Computed values

| Formula | System | Functional | Remark | ΔΔE_ads vs. clean surface (positive = weaker binding) [eV] |
|---|---|---|---|---|
| HCOO on C6H6-precovered Mo(110) (1.7 C6H6/nm²) | lateral cell area: 1.75 nm² | r2SCAN+rVV10//rev-vdW-DF2 | the same calculation in rev-vdW-DF2 missed its lab check on clean surfaces; the clean surface's cell may differ in width | -0.05 |
| SiH2I2 adsorbate on Si-terminated NbSi2(10-12) bearing 9.1 Cl atoms nm⁻² | lateral cell area: 1.53 nm² | RPBE//rev-vdW-DF2 | the same calculation in rev-vdW-DF2 missed its lab check on clean surfaces; the surface itself rearranges; the layer rearranges into a lower form than its reference; it may split as it lands; an adsorbate has partly split; an adsorbed state may be short-lived; the layer has a lower arrangement that the search missed; the search may have missed a lower arrangement of the layer; may include a further rebuilding of the surface; it binds differently on the clean surface | 0.63 |
| CH3OH adsorbed on Ru(10-15) precovered with 0.6 cymene per nm² | 1.69 nm² cell, cymene: p-cymene | optB88-vdW//rev-vdW-DF2 | the same calculation in rev-vdW-DF2 missed its lab check on clean surfaces; the search may have missed a lower arrangement of the layer; the clean surface's cell may differ in width | 0.05 |
| SiHCl3 on NiSi(111) (Ni/Si termination) precovered by N,N′-diisopropylacetamidinate at 1.3 per nm² | 1.54 nm² cell, iPr-amd: N,N'-diisopropylacetamidinate | rev-vdW-DF2 | this method missed its lab check on clean surfaces; the clean surface's cell may differ in width | -0.07 |